DFT results

| crystal | space group | theory | result |
|---|---|---|---|
| hexagonal CuCmO2 | P63/mmc | r2SCAN+U | calculated smallest direct band-gap energy Eg,dir 2.61 eV; calculated fundamental gap including spin–orbit effects 2.18 eV |
| orthorhombic magnesium niobium oxide (MgNb2O4) | Pbcn | hybrid DFT (HSE06) | calculated smallest direct band-gap energy Eg,dir 2.36 eV |